Within r2SCANh, BaPdSe (P213) is found to have a calculated VBM–CBM gap of 1.25 eV.
Within hybrid DFT (HSE06), orthorhombic Mn5FeCr6N12 (No. 65) is found to have a calculated VBM–CBM gap of 0.00 eV.